Simulation summary

orthorhombic Ge<sub>2</sub>InTe<sub>3</sub> (Immm), biaxially strained by +1.5% in the (001) plane
functional: LDA
N(E) within ~0.2 eV of E<sub>F</sub>: 0.386 states/eV per atom

rhombohedral AgAuO<sub>2</sub> (R-3m)
functional: mBEEF
N(E) within ~0.2 eV of E<sub>F</sub>: 0.423 states/eV per atom
Fermi-surface average of v<sub>F</sub>: 3.315 10⁵ m/s

monoclinic AgAuGa<sub>4</sub>Pt<sub>2</sub> (Pm), +2% (010) biaxial strain, out-of-plane dimension fixed
functional: HISS+SOC
N(E) within ~0.2 eV of E<sub>F</sub>: 0.209 states/eV per atom

tetragonal AgNiTi<sub>4</sub> (P4/mmm), biaxially strained by +1% in the (110) plane
functional: r²SCAN
N(E) within ~0.2 eV of E<sub>F</sub>: 0.682 states/eV per atom
E(ε) − E(0): 1.430 meV per atom
⟨σ<sub>∥</sub>⟩ (tension positive): 1.450 GPa

rhombohedral Cu<sub>2</sub>Pd<sub>4</sub>SiY (R-3m)
functional: HSE06
N(E) within ~0.2 eV of E<sub>F</sub>: 0.366 states/eV per atom

trigonal Al<sub>2</sub>CoCu<sub>3</sub>Hf<sub>2</sub> (P3m1)
functional: HSE06
N(E) within ~0.2 eV of E<sub>F</sub>: 0.405 states/eV per atom

hexagonal B<sub>4</sub>C<sub>4</sub>La (P-6m2)
functional: SCAN
N(E) within ~0.2 eV of E<sub>F</sub>: 0.407 states/eV per atom

orthorhombic CV<sub>2</sub>W (Cmcm), +1% uniaxial strain parallel to [100]
functional: r²SCAN
N(E) within ~0.2 eV of E<sub>F</sub>: 0.450 states/eV per atom
E(ε) − E(0): 1.163 meV per atom
stress along the uniaxial loading direction (positive for tension): 3.495 GPa

hexagonal AsAuSr (P-6m2), +2.4% (0001) biaxial strain, out-of-plane dimension fixed
functional: v2-sregTM
N(E) within ~0.2 eV of E<sub>F</sub>: 0.045 states/eV per atom

6R-Se<sub>2</sub>Ta
functional: optB88-vdW
N(E) within ~0.2 eV of E<sub>F</sub>: 0.630 states/eV per atom

hexagonal Rh<sub>3</sub>W (P6<sub>3</sub>/mmc)
functional: r²SCAN+rVV10
N(E) within ~0.2 eV of E<sub>F</sub>: 0.720 states/eV per atom

tetragonal N<sub>3</sub>Ti<sub>2</sub>Zr (I4/mmm), -2.25% uniaxial strain parallel to [110]
functional: WC
N(E) within ~0.2 eV of E<sub>F</sub>: 0.383 states/eV per atom